DFT results

m-HfO2(001) with 7.6 bridging OH nm⁻², after F substitution of 5.7 OH nm⁻², reaction OH(surface) + HF(g) → F(surface) + H2O(g), 1.05 nm² cell; RPBE//r2SCAN+rVV10 (remark: not checked against measurements); mean ΔE_rxn from zero up to this coverage: -0.50 eV; mean reaction energy between 3.8 nm⁻² and this coverage: -0.39 eV
initially bare Al(110), after adsorbing 13.3 Br per nm², reaction Br(g) → Br(surface), 0.90 nm² cell; rev-vdW-DF2//r2SCAN+rVV10 (remark: r2SCAN+rVV10 missed its lab check; a rebuilt layer, which a real surface needn't reach); mean ΔE_rxn from zero up to this coverage: -3.08 eV
Si(100)-(2×1), with one H on each dimer atom, after replacing 5.1 H per nm² by F, reaction H(surface) + 1/2 F2(g) → F(surface) + 1/2 H2(g), 1.18 nm² cell; r2SCAN+rVV10 (remark: this method missed its lab check on metals); mean ΔE_rxn from zero up to this coverage: -3.81 eV
bare Cu(111) following fluorine adsorption, 4.6 × 10¹⁴ cm⁻² F added, reaction HF(g) → F(surface) + 1/2 H2(g), 0.66 nm² cell; r2SCAN+rVV10 (remark: this method missed its lab check); mean ΔE_rxn from zero up to this coverage: -0.37 eV